Calculated properties

cubic Laves phase Be₂Cu was studied in HSE06 (remark: not checked against measurements), where its ρλ at constant λ equals 13.1 ×10⁻¹⁶ Ω m².
Within PBEsol, monoclinic (P21/c) Hf0.5Zr0.5O2 with Al on 6.25% of the cation sites, Y on 6.25% of the cation sites and compensating vacancies on 3.12% of the O sites (stress-free, one quasi-random Hf14Zr14Al2Y2O62 cell) (remark: not checked against measurements) is found to have an energy referenced to the polar Pca21 structure of -47.1 meV per formula unit.
Within r2SCAN, regular Si–Si pair bond in the near-interface region of Si₄O₅N₂ on Si(001) (1.0 Å into the Si from interface 1, total charge 0, reaction: Si-Si + HF → Si-F + H-Si) (remark: one path at one site in one model; only H's modes are counted; not checked against measurements) is found to have a ZPE correction to the forward barrier (H) of -0.150 eV, a zero-point energy contribution to the forward reaction barrier for deuterium of -0.106 eV, a zero-point shift of the backward barrier, protium of -0.071 eV, a ΔZPE of the reverse barrier with deuterium of -0.050 eV, a zero-point energy correction to the reaction energy, with hydrogen of -0.079 eV and a ΔZPE of reaction for D of -0.056 eV.
the gas-phase ion-pair formation e⁻ + HNMe2 → NHMe⁺ (rearranged) + CH3⁻ + e⁻ (parent molecule: dimethylamine) was studied in r2SCAN-D4//ωB97X-D3(BJ) (remark: not checked against measurements), where its thermodynamic threshold (T = 0 K) equals 9.38 eV.
Within optB88-vdW//r2SCAN+rVV10, the reaction O-H* + HfCl4 → O-HfCl3* + HCl on dried non-crystalline SiO₂ featuring exposed, strained Si sites and free OH groups at an areal density of 1.4 nm⁻² (A = 1.45 nm² per cell) (remark: r2SCAN+rVV10 missed its lab check on barriers; a lower path may exist; one patch of a glass that a learned potential made; the slab has a lower form) is found to have an energy barrier with respect to the adsorbed state of 0.83 eV and a transition-state energy relative to the separated reactants of -0.43 eV.
A substitutional Zr impurity at the Ga site in gallium(III) phosphide was studied in HSE06, where its nearest-neighbour distance dNN of Zr (neighbour: P), charge +1 equals 2.49 Å, its off-center distance of the Zr dopant, charge state +1 equals 0.16 Å, its nearest-neighbour distance dNN of Zr (neighbour: P), charge 0 equals 2.49 Å, its off-center distance of the Zr dopant, charge state 0 equals 0.12 Å, its nearest-neighbour distance dNN of Zr (neighbour: P), charge -1 equals 2.48 Å and its off-center distance of the Zr dopant, charge state -1 equals 0.01 Å.
gaseous TiCl(NMe2) (name: chloro(dimethylamido)titanium) was studied in ωB97X-D3(BJ), where its Hirshfeld partial charge on titanium equals 0.41 e, its Hirshfeld partial charge on chlorine equals -0.29 e, its dimethylamido ligand charge (Hirshfeld) equals -0.11 e, its spin population (Hirshfeld) of the titanium atom equals 1.91, its spin population (Hirshfeld) of the chlorine atom equals 0.02 and its Hirshfeld spin population on the dimethylamido ligand equals 0.07.
substitutional Ge at the Ti site 4.2 Å below the Al-terminated γ-TiAl(110) surface (Miller indices refer to the four-atom cell) was studied in BEEF-vdW on rescaled rev-vdW-DF2 geometries (remark: the same calculation in rev-vdW-DF2 missed its lab check on pure metals), where its reaction energy ΔE for host + Ge(s) → Ge-substituted host + Ti(s) equals 0.23 eV.